DFT results

Compound  Method  Remark  Calculated largest energy gap near the Fermi level [eV]  Calculated energy gap between occupied and unoccupied states [eV]
stannite Cu2HgSnTe4  hybrid DFT (HSE06)  doubtful  0.432  0.432